Computed values

According to r²SCAN, MnAu$_5$ (P$\bar{6}$2m, #189) (at 9 GPa) has a lowest optical-branch frequency at the BZ center (negative for an imaginary mode) of 57.62 cm⁻¹.
According to PBEsol, NiAs-type IrSn (P6$_3$/mmc, #194) (at 6 GPa) has a lowest optical-branch frequency at the BZ center (negative for an imaginary mode) of 114.3 cm⁻¹.
At the PET-OMAD-S (machine-learned potential) level, PdAuZn (I4mm, #107) (+2.25% biaxial strain in the (001) plane, other dimensions held) shows a lowest optical-branch frequency at the BZ center (negative for an imaginary mode) of 89.14 cm⁻¹.
At the PBEsol level, Ba$_3$Au$_2$Zn$_2$As$_4$ (P$\bar{3}$m1, #164) (+3% uniaxial strain along [1-100]) shows a lowest optical-branch frequency at the BZ center (negative for an imaginary mode) of 31.72 cm⁻¹.
At the PBEsol level, Ca$_3$ZnAl$_3$Sn$_2$ (P$\bar{6}$2m, #189) shows a lowest optical-branch frequency at the BZ center (negative for an imaginary mode) of 88.27 cm⁻¹, a phonon-limited basal-plane resistivity at 300 K of 40.08 μΩ cm, a phonon-limited resistivity along the c axis at 300 K of 40.28 μΩ cm, a λ of 0.491 and an electronic MFP λ$_e$ (T = 300 K) of 6.084 nm.
At the MACE-MPA-0 (machine-learned potential) level, CoRu3Ni4 (P4/mmm) (on the lattice of CoPt3Ni4) shows a lowest optical-branch frequency at the BZ center (negative for an imaginary mode) of 70.36 cm⁻¹.
According to PBEsol, HfMnCuRh (F$\bar{4}$3m, #216) (on the lattice of HfMnIrRh) has a lowest optical-branch frequency at the BZ center (negative for an imaginary mode) of 111.6 cm⁻¹.
At the r²SCAN level, MnGa2Al6 (P-62m) shows a lowest optical-branch frequency at the BZ center (negative for an imaginary mode) of 88.15 cm⁻¹.
According to PBEsol, CsKNa$_2$Te$_2$ (P4mm, #99) has a lowest optical-branch frequency at the BZ center (negative for an imaginary mode) of 50.30 cm⁻¹, a mean high-frequency relative permittivity of 4.429 and an orientationally averaged refractive index in the long-wavelength limit of 2.105.
According to HSE06, cadmium oxide (I4/m, #87) (+3.6% uniaxial strain along [100], other dimensions held) has a lowest optical-branch frequency at the BZ center (negative for an imaginary mode) of 50.54 cm⁻¹.
According to r²SCAN, TiRhNi2 (I4/mmm) has a lowest optical-branch frequency at the BZ center (negative for an imaginary mode) of 164.7 cm⁻¹.
According to r²SCAN, PbCd4Se5 (I-4) has a lowest optical-branch frequency at the BZ center (negative for an imaginary mode) of 40.60 cm⁻¹.